Simulation summary

- Ga$_4$Al$_2$AsSb$_5$ in P3m1, no. 156, antimony-site tin (SnSb) (site 3 of 5), 1-in-20 replacement: SCAN+rVV10 (remark: doubtful: the moment doesn't fit the electron count, so bands are partly filled on this k-mesh) total spin moment m$_s$ of the cell 0.555 Bohr magnetons, largest atomic spin magnetic moment 0.087 Bohr magnetons
- half-Heusler HfRhAs, neutral rhodium self-interstitial (Rh$_{i}$), supercell size: 24 atoms: r2SCAN+rVV10 total spin moment m$_s$ of the cell 1.074 Bohr magnetons, largest atomic spin magnetic moment 0.547 Bohr magnetons
- atokite (Pd$_3$Sn), tin-site molybdenum (MoSn), 1-in-8 replacement: SCAN (remark: doubtful: the moment doesn't fit the electron count, so bands are partly filled on this k-mesh) total spin moment m$_s$ of the cell 1.483 Bohr magnetons, largest atomic spin magnetic moment 1.192 Bohr magnetons
- Bi2S3O12 in C2/c, Ti substituting for Bi, 1 in 4: BEEF-vdW total spin moment m$_s$ of the cell 0.999 Bohr magnetons
- aluminate sodalite Cd$_4$Al$_6$O$_{12}$Te, aluminum-site silicon (SiAl), 1-in-12 replacement: N12-SX (remark: doubtful) total spin moment m$_s$ of the cell 1 Bohr magnetons
- In$_3$Ga$_3$P$_2$As$_4$ in P3m1, no. 156, neutral indium monovacancy (VIn) (next to 1 As and 3 P), supercell size: 48 atoms: DFT-LDA (remark: doubtful) total spin moment m$_s$ of the cell 0.924 Bohr magnetons
- Zn$_3$Ta$_2$O$_8$ in C2/c, no. 15, zinc-site scandium (ScZn) (site 2 of 2), 1-in-6 replacement: v2-sregTM total spin moment m$_s$ of the cell 1 Bohr magnetons, largest atomic spin magnetic moment 0.373 Bohr magnetons
- Cd3Zn3S2Se4 in Cm, As substituting for S (site 2 of 2), 1 in 6: HSE06 hybrid DFT total spin moment m$_s$ of the cell 1 Bohr magnetons